DFT results

1. Rb2AgInCl6 double perovskite: HSE06@PBE calculated min. direct gap 2.358 eV